Crystal & System & Functional & Remark & Zirconium 3d5/2 core-electron binding energy shift (ΔCEBE) from the same level in the substrate [eV] & Zr 3d5/2 core-level shift excluding final-state screening, relative to the same line of the substrate [eV] & Core-hole screening contribution to the Zr 3d5/2 BE shift relative to the substrate signal [eV] \\
\hline
hydroxylated monoclinic ZrO2(-111), with 4.5 bridging OH per nm² & surface Zr atom (bonded to 6 O, and to N of the adsorbate; 1.2 Å below the adsorbate-free surface's top heavy atom) beside the adsorbed product of the step O-Zr(C5H5)(NMe2)2* + O3 → O-Zr(C5H5)(NMe2)(NMeCH2-OOOH)* (earlier: ZrCp(NMe2)3 binds at O-H and loses NMe2 as HNMe2), coverage 0.75 per nm² & r²SCAN ΔSCF on r²SCAN+rVV10 geometries & its lab check passed, but had no case like this; the product may have lower forms; less sure for a transition metal in a compound & 0.19 & 0.24 & -0.05 \\